{"formula": "In₂GaTe₃", "sg": "P3̄m1, #164", "xc": "vdW-DF2", "compression modulus [GPa]": 25}
{"formula": "LaNi₂Al₃", "sg": "P6/mmm, #191", "xc": "HSE12s", "compression modulus [GPa]": 108}
{"formula": "AgLaCu", "sg": "P4/nmm, #129", "xc": "PBEsol", "compression modulus [GPa]": 58}
{"formula": "Sc₄Zn₃Al", "sg": "R3̄m, #166", "xc": "PBEsol", "compression modulus [GPa]": 83}
{"formula": "Sr₄PbS₅", "sg": "I4/mmm, #139", "xc": "PBEsol", "compression modulus [GPa]": 55}
{"formula": "HfSnGe₂O₈", "sg": "Cm, #8", "xc": "SevenNet-0+D3(BJ) (machine-learned potential)", "compression modulus [GPa]": 165}
{"formula": "ScBS₃", "sg": "R3̄c, #167", "xc": "PBEsol", "compression modulus [GPa]": 78}
{"formula": "Mg2ZrTiN4", "sg": "P2/m", "xc": "PBEsol", "compression modulus [GPa]": 198}
{"formula": "Hf₂Pd", "sg": "I4/mmm, #139", "xc": "PET-OMAD-S (machine-learned potential)", "compression modulus [GPa]": 134}
{"formula": "strontium monoaluminate", "sg": "Fd3̄m, #227", "xc": "rigid-ion Morse (force field)", "compression modulus [GPa]": 162}
{"formula": "NiCuIn4", "sg": "P4/mmm", "xc": "PBEsol", "compression modulus [GPa]": 84}
{"formula": "YInSe2", "sg": "Amm2", "xc": "r²SCAN", "compression modulus [GPa]": 62}
{"formula": "strontium superoxide", "sg": "C2/c, #15", "xc": "MACE-MPA-0 (machine-learned potential)", "remark": "doubtful: it relaxed to a cell whose proportions differ from the given one's by over 8%", "compression modulus [GPa]": 52}
{"formula": "Cu₂ThSb₂", "sg": "P3̄m1, #164", "xc": "LDA", "compression modulus [GPa]": 93}
{"formula": "Cd₃Zn₃S₂Se₄", "sg": "Cm, #8", "xc": "SevenNet-l3i5 (machine-learned potential)", "compression modulus [GPa]": 53}
{"formula": "Rb3ScCl6", "sg": "R-3", "xc": "PBEsol", "compression modulus [GPa]": 16}